First-principles data

- Mg3S2Se (R3m, #160): HSE06 theoretical band gap 3.84 eV
- VTaP2 (Pmc2_1, #26): PBEsol formation energy per atom -0.88 eV per atom